Task: estimate the HSE result for the Cu_Zr× defect (site 2 of 2) in ZrCuGa in No. 44 (simulation box of 24 atoms).
Answer: density of states within about 0.4 eV of the Fermi level 0.469 states/eV per atom

Q: What does r²SCAN give for the Mg5AgIn4(110) surface in No. 123 (4.6 Å thick film) (remark: doubtful)?
A: The work function is 3.89 eV.

Task: estimate the r²SCAN result for BaNi3Zn2 in No. 191.
Answer: lattice constant a 5.413 Å and lattice constant c 3.826 Å

Task: estimate the r2SCAN+rVV10 result for the Fe_Mn defect in MnCr2SnO6 in No. 146 (1/4 substitution).
Answer: net spin moment of the cell 5 μB and largest spin moment on one atom 4.248 μB